Simulation summary

Crystal; System; Method; Remark; Result
unsupported (110) slab of rutile TiO₂ (space group P42/mnm) containing 6 cation layers; p(2×1), clean surfaces, 2 substitutional Sm at Ti sites with 1 O vacancy per 38 Å² cell, dopants in the surface cation layer; PBEsol on r2SCAN+rVV10 geometries; "not checked against measurements; includes a lasting rearrangement of the host"; "solution energy (taking up bixbyite Sm2O3 and giving off rutile TiO2) 0.277 eV per Sm; change in E_vac(dopant side) − E_vac(far side) due to doping -0.39 eV"
unsupported 6-cation-layer (100) slab cleaved from ferroelectric o-HfO₂ (Pca21); polar c direction, nothing adsorbed, each 51 Å² 1×2 cell with 1 O vacancy and 2 Sm in place of Hf, Sm in the top cation plane; one-shot HSE06 on r2SCAN+rVV10 orbitals and geometries; "not checked against measurements; the doped film is only metastable"; samarium dissolution energy (bixbyite Sm₂O₃ in, monoclinic HfO₂ out) 0.016 eV per Sm